Formula & Case & Method & Remark & Result \\
\hline
low-density a-InGaZnO$_{4}$ (ρ = 4.75 g/cm³) & O atom (neighbours Zn at 1.86 Å (which has 3 O), Zn at 1.90 Å (4 O), In at 2.16 Å (6 O); 2.95 Å from the defect) at an O vacancy holding one H (charge -1; as H on metal; the missing O was bonded to 1 In and 2 Ga; nearest metals Ga at 1.6 Å, Ga at 1.8 Å, In at 2.3 Å, Zn at 3.2 Å and Zn at 3.2 Å) & DFT (r2SCAN) & such values missed their lab check; a learned potential made the glass; metals trap two of the electrons, and in HSE06 such forms are almost never as stable as charge +1 & ¹⁷O quadrupolar coupling constant C_Q -2.19 MHz; EFG tensor asymmetry 0.69 \\
a-In–Ga–Zn–O with cation ratio In:Ga:Zn = 1:1:2 & O atom (bonded to 3 In and 1 Zn at 1.96 to 2.27 Å), quenched structure 3, no defects & DFT (r2SCAN) & such values missed their lab check; a learned potential made the glass; the sign means little, as η is near 1 & ¹⁷O quadrupolar coupling constant C_Q -1.46 MHz; EFG tensor asymmetry 0.98 \\
a-In–Ga–Zn–O with cation ratio In:Ga:Zn = 5:1:3 & O atom (bonded to 2 In and 2 Zn; 3.21 Å from the defect) at an O vacancy (charge +2; the missing O was bonded to 3 In; nearest metals In at 2.1 Å, In at 2.4 Å, In at 2.5 Å, Ga at 3.1 Å and Zn at 3.5 Å) & LAK on r2SCAN geometries & such values missed their lab check; a learned potential made the glass & ¹⁷O quadrupolar coupling constant C_Q -2.27 MHz \\
amorphous In-Ga-Zn oxide (In:Ga:Zn = 2:3:1) & O atom (bonded to 3 Ga; 3.09 Å from the defect) at an O vacancy (charge +2; the missing O was bonded to 1 In and 2 Ga; nearest metals In at 2.1 Å, Ga at 2.3 Å, Ga at 2.5 Å, Ga at 2.6 Å and Ga at 3.5 Å) & LAK on r2SCAN geometries & such values missed their lab check; a learned potential made the glass & ¹⁷O quadrupolar coupling constant C_Q 4.82 MHz \\
a-Ga$_{2}$O$_{3}$ & O atom (bonded to 3 Ga at 1.86 to 2.09 Å), quenched structure 1, no defects & r2SCAN with semicore states & such values missed their lab check; a learned potential made the glass; the sign means little, as η is near 1 & ¹⁷O quadrupolar coupling constant C_Q -4.83 MHz \\
a-In–Ga–Zn–O with cation ratio In:Ga:Zn = 4:1:1 & O atom (bonded to 3 In and 1 Zn at 1.92 to 2.30 Å), quenched structure 2, no defects & LAK on r2SCAN geometries & such values missed their lab check; a learned potential made the glass & ¹⁷O quadrupolar coupling constant C_Q -0.89 MHz \\
a-In–Ga–Zn–O with cation ratio In:Ga:Zn = 1:3:2 & O atom (neighbours Ga at 1.81 Å (which has 4 O), Zn at 1.98 Å (4 O), Ga at 2.04 Å (5 O); 2.53 Å from the defect) at interstitial H (charge -1; as H on metal; nearest metals Zn at 1.7 Å, Zn at 1.7 Å, Zn at 2.4 Å, Zn at 3.1 Å and In at 3.1 Å) & LAK on r2SCAN geometries & such values missed their lab check; a learned potential made the glass; usually not the lowest form at this charge & ¹⁷O quadrupolar coupling constant C_Q 5.88 MHz; EFG tensor asymmetry 0.22 \\
a-In–Ga–Zn–O with cation ratio In:Ga:Zn = 3:1:1 & O atom (bonded to 2 In and 1 Ga; 2.99 Å from the defect) at interstitial H (charge -1; as H on metal; nearest metals Ga at 1.6 Å, Ga at 2.1 Å, Ga at 3.1 Å, In at 3.2 Å and In at 3.2 Å) & LAK on r2SCAN geometries & such values missed their lab check; a learned potential made the glass; usually not the lowest form at this charge & ¹⁷O quadrupolar coupling constant C_Q 5.16 MHz \\
non-crystalline In-Zn oxide of metal composition In:Zn = 1:1 & O atom (bonded to 2 In and 2 Zn; 3.38 Å from the defect) at an O vacancy holding one H (charge +1; as H on metal; the missing O was bonded to 1 In and 3 Zn; nearest metals Zn at 1.9 Å, Zn at 2.0 Å, Zn at 2.2 Å, In at 2.4 Å and Zn at 3.0 Å) & DFT (r2SCAN) & such values missed their lab check; a learned potential made the glass & ¹⁷O quadrupolar coupling constant C_Q 3.23 MHz; EFG tensor asymmetry 0.41 \\
amorphous In-Ga-Zn oxide (In:Ga:Zn = 2:1:3) & O atom (bonded to 2 In, 1 Ga and 1 Zn; 3.06 Å from the defect) at an O vacancy (charge +2; the missing O was bonded to 1 In, 1 Ga and 2 Zn; nearest metals Zn at 2.1 Å, Zn at 2.1 Å, In at 2.4 Å, Ga at 2.6 Å and In at 3.0 Å) & DFT (r2SCAN) & such values missed their lab check; a learned potential made the glass & ¹⁷O quadrupolar coupling constant C_Q 2.99 MHz; EFG tensor asymmetry 0.28 \\
amorphous In-Zn oxide (In:Zn = 1:5) & O atom (bonded to 4 Zn at 1.94 to 2.24 Å), defect-free, quenched sample 2 & r2SCAN with semicore states & such values missed their lab check; a learned potential made the glass & ¹⁷O quadrupolar coupling constant C_Q 2.96 MHz \\
a-In–Ga–Zn–O with cation ratio In:Ga:Zn = 1:3:6 & O atom (bonded to 1 Ga and 3 Zn at 1.88 to 2.16 Å), quenched structure 2, no defects & DFT (r2SCAN) & such values missed their lab check; a learned potential made the glass; the sign means little, as η is near 1 & ¹⁷O quadrupolar coupling constant C_Q -2.08 MHz; EFG tensor asymmetry 0.94 \\
amorphous In-Ga-Zn oxide (In:Ga:Zn = 2:2:1) & O atom (bonded to 2 In and 1 Ga at 1.84 to 2.09 Å), defect-free, quenched sample 8 & LAK on r2SCAN geometries & such values missed their lab check; a learned potential made the glass & ¹⁷O quadrupolar coupling constant C_Q 4.42 MHz \\
amorphous In-Ga-Zn oxide (In:Ga:Zn = 1:4:1) & O atom (bonded to 1 In, 2 Ga and 1 Zn; 2.69 Å from the defect) at interstitial H (charge -1; as H on metal; nearest metals Zn at 1.6 Å, Ga at 1.8 Å, Ga at 2.7 Å, Ga at 3.4 Å and Ga at 3.4 Å) & DFT (r2SCAN) & such values missed their lab check; a learned potential made the glass; usually not the lowest form at this charge; the sign means little, as η is near 1 & ¹⁷O quadrupolar coupling constant C_Q 4.21 MHz; EFG tensor asymmetry 0.93 \\
a-In–Ga–Zn–O with cation ratio In:Ga:Zn = 2:1:1 & O atom (bonded to 2 In, 1 Ga and 1 Zn; 3.47 Å from the defect) at an O vacancy (charge 0; the missing O was bonded to 2 In and 2 Zn; nearest metals Zn at 1.6 Å, In at 1.9 Å, In at 2.2 Å, Zn at 2.4 Å and In at 3.5 Å) & DFT (r2SCAN) & such values missed their lab check; a learned potential made the glass & ¹⁷O quadrupolar coupling constant C_Q -3.59 MHz; EFG tensor asymmetry 0.48 \\
non-crystalline Ga-Zn oxide of metal composition Ga:Zn = 1:2 & O atom (bonded to 1 Ga and 3 Zn; 3.07 Å from the defect) at an O vacancy (charge 0; the missing O was bonded to 2 Ga and 2 Zn; nearest metals Ga at 1.6 Å, Ga at 1.7 Å, Zn at 2.6 Å, Zn at 2.8 Å and Zn at 3.3 Å) & LAK on r2SCAN geometries & such values missed their lab check; a learned potential made the glass; includes a lasting rearrangement of the glass & ¹⁷O quadrupolar coupling constant C_Q 2.49 MHz \\